CuNaP₆O₁₆ [C2/m]
functional: N12
remark: doubtful: the cell and its end members may not have kept one structure
enthalpy of mixing ΔH_mix from the C2/m end members NaP₃O₈ and CuP₃O₈: 12.28 meV atom⁻¹

AA-stacked graphite (C), boron substitutional (B_{C}), 1 in 36
functional: r²SCAN+rVV10
lattice parameter a: 2.468 Å
lattice parameter c: 3.498 Å
average bond length at the dopant site (3 nearest neighbors): 1.479 Å
change in average atomic volume: 0.935 %